We ran HSE06 on r2SCAN geometries on an O atom (of a hydroxyl; neighbours Zn at 1.97 Å (which has 4 O), Ga at 2.21 Å (5 O), In at 2.25 Å (6 O); H at 0.968 Å; 0.97 Å from the defect) at interstitial H (charge +1; as a hydroxyl; nearest metals Zn at 2.5 Å, Ga at 2.7 Å, In at 2.8 Å, Zn at 2.9 Å and Zn at 3.0 Å) in InGaZnO$_{4}$ in a low-density amorphous state at 5.53 g/cm³ (remark: such values missed their lab check; a learned potential made the glass) and found that its quadrupole coupling C_Q of ¹⁷O is -6.70 MHz and its field-gradient asymmetry η is 0.29.